Simulation summary

HSE06 + spin-orbit coupling predicts that hole transport in triclinic LiLa2VO6 (space group P-1) has a Seebeck coefficient at 900 K (doping 1e+18 per cm³) of 819 μV/K, a Seebeck coefficient at 900 K (doping 1e+19 per cm³) of 620 μV/K, a Seebeck coefficient at 900 K (doping 1e+20 per cm³) of 422 μV/K and a Seebeck coefficient at 900 K (doping 1e+21 per cm³) of 223 μV/K. HSE06 + spin-orbit coupling gives hole transport in monoclinic zinc carbazate (space group Pc) a Seebeck coefficient at 900 K (doping 1e+18 per cm³) of 800 μV/K, a Seebeck coefficient at 900 K (doping 1e+19 per cm³) of 602 μV/K, a Seebeck coefficient at 900 K (doping 1e+20 per cm³) of 404 μV/K and a Seebeck coefficient at 900 K (doping 1e+21 per cm³) of 207 μV/K. DFT (r2SCAN) gives monoclinic BaCaCoN2 (space group C2/m) (at 300 K) a frequency below which heat is carried in 100 nm grains (50%) of 58 cm-1 and a frequency below which heat is carried in 100 nm grains (90%) of 144 cm-1. DFT (r2SCAN) predicts that hexagonal Tb2OSeF2 (space group P63/m) (remark: without LO-TO splitting) has a highest zone-center phonon of 546 cm-1.